[AFQMC] hawleyite (cadmium sulphide): cohesive energy = 2.856 eV/atom; vs measured: CdS (P63mc): cohesive energy 538 kJ/mol (heats of formation)